Computed values

| Formula | Symmetry | System | Functional | Result |
|---|---|---|---|---|
| tetragonal SrYSi$_4$ | I$\bar{4}$m2 | lattice parameters set to SrYAl$_4$ values | DFT (PBEsol) | lowest optical phonon at the zone centre (negative if imaginary) 79.71 cm⁻¹ |
| tetragonal ordered AgGa$_{0.5}$Al$_{0.5}$S$_2$ | I$\bar{4}$ | - | DFT (PBEsol) | bulk modulus 74 GPa |
| orthorhombic Sr$_2$SnS$_3$Se | Ama2 | - | GW (G0W0 from r²SCAN) | theoretical smallest direct gap 3.960 eV |
| trigonal PdNiAgIn$_2$ | P3m1 | - | r2SCAN meta-GGA | density of states within about 0.2 eV of the Fermi level 0.518 states/eV per atom; Drude plasma energy (mean over directions) 6.397 eV; Drude plasma energy (in the basal plane) 6.609 eV; Drude plasma energy (along c) 5.952 eV; resistivity times mean free path, ρλ (mean over directions) 9.206 10⁻¹⁶ Ω m²; resistivity times mean free path, ρλ (in the basal plane) 9.115 10⁻¹⁶ Ω m² |